## orthorhombic MgAl2SiAs4 in Cmcm
Boltzmann equation in r²SCAN results
share of the lattice thermal conductivity that is tunnelling between modes at 300 K by the Boltzmann equation in r2SCAN: 1.30 %
ratio of the best direction's lattice thermal conductivity to the worst's at 300 K by the Boltzmann equation in r2SCAN: 1.60
lattice thermal conductivity in its worst direction at 300 K by the Boltzmann equation in r2SCAN: 9.72 W/(m K)
mean width of the phonons, as a share of their frequency, at 300 K by the Boltzmann equation in r2SCAN: 0.82 %
mean lattice thermal conductivity in r2SCAN at 300 K: 12.0 W/(m K)